With PET-OMAD-S (machine-learned potential), we obtain for GeSi3 [P-4m2] (under biaxial strain of +2.4% in the (110) plane) a strain energy of 9.400 meV/atom and an avg. in-plane stress (+ = tension) of 2.945 GPa. With PET-MAD-S 1.6 (machine-learned potential), we obtain for ScAlN2 [R3m] (+1.6% uniaxial strain along [1-100]) a strain energy of 2.110 meV/atom and a tension-positive uniaxial stress of 3.385 GPa. With DFT (PBEsol), we obtain for the indium aluminum phosphide InAlP2 [P-4m2] (under uniaxial strain of +1.6% in the [110] direction, other dimensions fixed) a strain energy of 2.004 meV/atom and a tension-positive uniaxial stress of 1.764 GPa. Calculations on B2 TiRu [Pm-3m] (+0.5% biaxial strain in the (001) plane) with MACE-MPA-0 (machine-learned potential) yield a strain energy of 1.047 meV/atom and an avg. in-plane stress (+ = tension) of 2.291 GPa. With PET-OMat-S (machine-learned potential), we obtain for rock-salt HfN [Fm-3m] (+1.6% uniaxial strain along [110], other dimensions held) a strain energy of 3.881 meV/atom and a tension-positive uniaxial stress of 6.501 GPa. Calculations on zinc aluminate spinel (+1.6% uniaxial strain parallel to [001]) with PET-OMat-S (machine-learned potential) yield a strain energy of 1.440 meV/atom and a tension-positive uniaxial stress of 2.939 GPa. With DFT-LDA, we obtain for rutile stannic oxide [P4_2/mnm] (-4.5% (001) biaxial strain, out-of-plane dimension fixed) a strain energy of 69.56 meV/atom and an avg. in-plane stress (+ = tension) of -23.66 GPa. Calculations on the magnesium cadmium sulfide MgCdS2 [P-4m2] (under biaxial strain of +2% in the (001) plane) with PET-OMAD-S (machine-learned potential) yield a strain energy of 2.553 meV/atom and an avg. in-plane stress (+ = tension) of 0.851 GPa. Calculations on tungsten (under biaxial strain of -1% in the (001) plane) with GFN1-xTB (tight binding) yield a strain energy of 4.594 meV/atom and an avg. in-plane stress (+ = tension) of -4.280 GPa. With r2SCAN meta-GGA, we obtain for cesium peroxide [Immm] (under biaxial strain of +1.2% in the (001) plane) a strain energy of 0.899 meV/atom and an avg. in-plane stress (+ = tension) of 0.593 GPa. Calculations on cubic sodium sulphide (under biaxial strain of -1% in the (001) plane) with vdW-DF yield a strain energy of 0.863 meV/atom and an avg. in-plane stress (+ = tension) of -0.582 GPa. With GFN1-xTB (tight binding), we obtain for α-tin (under biaxial strain of +0.75% in the (110) plane) a strain energy of 1.240 meV/atom and an avg. in-plane stress (+ = tension) of 0.705 GPa.